DFT results

When Br6 Se1 Tl2 in No. 87 is calculated with r2SCAN+rVV10, the shear modulus is 6.8 GPa, the Young's modulus is 18.6 GPa, the Poisson ratio is 0.36, the density is 5.89 g/cm³, the hydrostatic bulk modulus is 22.3 GPa and the universal anisotropy index is 1.2.
We ran r2SCAN meta-GGA on B2 Ba2 Ca1 Pt7 in No. 166 and found that its electrons per atom (filled shells, Ba 5p) is 6.0, its band centre from the Fermi level (filled shells, Ba 5p) is -13.51 eV, its electrons per atom (filled shells, Pt 5d) is 9.1, its band centre from the Fermi level (filled shells, Pt 5d) is -3.54 eV, its electrons per atom (filled shells, B 2p) is 2.6 and its band centre from the Fermi level (filled shells, B 2p) is -5.38 eV.
We ran r2SCAN meta-GGA on Al3 Cr1 S6 in No. 146 and found that its gap slope with pressure is 2.7 meV/GPa, its calculated gap slope with log volume is -0.21 eV, its calculated least direct gap slope with log volume is 0.35 eV, its log moment slope with log volume is 0.24 and its hydrostatic bulk modulus is 78.6 GPa.
We ran r2SCAN+U shifted to the HSE06 gap on Cl2 Co1 F4 K2 in No. 12 and found that its calculated onset above band gap is 0.12 eV, its onset of direct absorption at 10 per μm is 2.92 eV, its direct absorption at 589 nm is 0.00 per μm and its efficiency of an ideal solar cell 0.5 μm thick by direct absorption is 7.0 %.
When Br4 Ce1 H2 Nd1 in No. 187 is calculated with HSE06 hybrid DFT (remark: 4f levels left out), the calculated band gap is 4.06 eV.
We ran r2SCAN+rVV10 on Ba2GeTe2F2 in P-4m2 and found that its mean electron mass is 0.33 m_e.
When Sr2Pt3CuSi4 in P-4m2 is calculated with r2SCAN meta-GGA, the energy of formation is -0.83 eV/atom.
We ran r2SCAN meta-GGA on Co1 Ga5 Gd1 in No. 123 and found that its bulk modulus is 94 GPa.
We ran r2SCAN meta-GGA on Cr1 V3 W1 in No. 12 and found that its states at Fermi level with spin-orbit coupling is 1.04 per eV per atom and its cohesive energy with spin-orbit coupling is 4.98 eV/atom.
We ran r2SCAN+rVV10 on Ga1 I4 Na1 Rb2 in No. 10 and found that its electrons per atom (filled shells, Rb 4p) is 6.0, its band centre from the valence band top (filled shells, Rb 4p) is -10.37 eV, its electrons per atom (filled shells, Ga 4s) is 2.0, its band centre from the valence band top (filled shells, Ga 4s) is -3.10 eV, its electrons per atom (filled shells, Ga 4p) is 1.0 and its electrons per atom (filled shells, I 5p) is 5.6.
We ran r2SCAN meta-GGA on Cu1 S3 Sr1 Tb1 in No. 63 and found that its electron density of states mass is 0.70 m_e, its effective density of conduction states at 300 K is 1.5e+19 per cm³, its distance to the next conduction band is 0.45 eV, its hole mass is 1.1 m_e, its hole density of states mass is 1.3 m_e and its effective density of valence states at 300 K is 3.9e+19 per cm³.
We ran r2SCAN meta-GGA on W3CoB3 in Cmcm and found that its unscreened plasma energy of free electrons is 3.28 eV, its least unscreened plasma energy over polarisations is 2.72 eV, its sunlight absorbed by an opaque piece is 40 %, its daylight through a 10 nm film is 18 %, its width of hyperbolic range is 0.00 eV and its mean interband ε2 from 800 to 2500 nm is 50.